When monoclinic C6H8Cl2CuN2 (20-1) in #12 (top layer Cl, then 2 H) is calculated with r²SCAN+rVV10, the surface energy is 0.20 J/m2.
When α-CaAlF5 (10-2) in #15 (top layer F, then CaAlF3) is calculated with r2SCAN, the surface energy is 0.58 J/m2.
When melilite-type Y2Be2GeO7 (101) (top layer BeO (out of BeO2), then O (out of BeO2) and YO) is calculated with r2SCAN, the surface energy is 1.78 J/m2.
When the (010) surface of Zn2SnGeN4 in Pmn21 (ending in Zn2N2 over SnGeN) is calculated with r2SCAN, the surface energy is 1.12 J/m2.
When the (101) surface of SbPO4 in P21/m (ending in O over O and P) is calculated with r²SCAN+rVV10, the surface energy is 0.75 J/m2.
When orthorhombic Ag2SiO3 (001) in #19 (top layer Ag, then O) is calculated with r2SCAN, the surface energy is 0.73 J/m2.
When the (100) surface of GeAsSe in C2/m (ending in Se over As) is calculated with r²SCAN+rVV10, the surface energy is 0.19 J/m2.
We ran r2SCAN on B20 PdAl (110) (top layer Al, then PdAl) and found that its surface energy is 1.84 J/m2.
When tetragonal MgRu2Ga2 (210) in #127 (top layer a half layer of Mg, then Ga) is calculated with r2SCAN, the surface energy is 1.71 J/m2.
We ran r²SCAN+rVV10 on tetragonal Cu3In3SiSe8 (100) in #81 (top layer a half layer of CuIn2, then 2 Se) and found that its surface energy is 0.68 J/m2.
When monoclinic SrLa2RhO6 (010) in #14 (top layer O, then O and LaO) is calculated with r2SCAN, the surface energy is 0.99 J/m2.
When hexagonal CrNb4S8 (10-10) in #194 (top layer a half layer of Nb, then 2 S, 2 S, CrNb2, 2 S, 2 S, 2 Nb and 2 S) is calculated with r2SCAN, the surface energy is 1.15 J/m2.
We ran r2SCAN on tetragonal RuRh4Al5 (110) in #123 (top layer RuRh4Al5, then RuRh4Al5) and found that its surface energy is 2.23 J/m2.
We ran r2SCAN on half-Heusler NiZnSb (110) (top layer NiZnSb, then NiZnSb) and found that its surface energy is 1.05 J/m2.
When orthorhombic Ca2TiO4 (111) in #70 (top layer Ca, then O) is calculated with r2SCAN, the surface energy is 0.74 J/m2.
We ran r2SCAN on monoclinic LiBrO4·H2O (10-1) in #15 (top layer O, then BrO2H) and found that its surface energy is 0.22 J/m2.
We ran r²SCAN+U on trigonal SrCoRuO6 (11-20) in #149 (top layer a half layer of O, then a half layer of O and O) and found that its surface energy is 0.95 J/m2.
We ran r2SCAN on the (0001) surface of NiAs-type TiSe in P63/mmc (ending in half a plane of Se over Ti) and found that its surface energy is 1.27 J/m2.
In experiments on TiO2 (rutile, P42/mnm), the mean surface energy is 2.2 J/m² (surface enthalpy). We ran r2SCAN on the (010) surface of TiO2-II in Pbcn (ending in 2 O over Ti) and found that its surface energy is 1.12 J/m2.
We ran r²SCAN+rVV10 on monoclinic Bi2S3 (100) in #12 (top layer S, then S and Bi) and found that its surface energy is 0.49 J/m2.
When the (100) surface of CsSbS2 in P21/c (ending in Sb over S) is calculated with r²SCAN+rVV10, the surface energy is 0.18 J/m2.
When the (001) surface of SrCu2Sn2 in C2/m (ending in Sn over Cu) is calculated with r2SCAN, the surface energy is 1.13 J/m2.
We ran r2SCAN on tetragonal SrZnSbF (101) in #129 (top layer Sr, then ZnF) and found that its surface energy is 0.55 J/m2.
We ran r2SCAN on monoclinic Ta10W (010) in #12 (top layer Ta10W, then Ta10W) and found that its surface energy is 2.64 J/m2.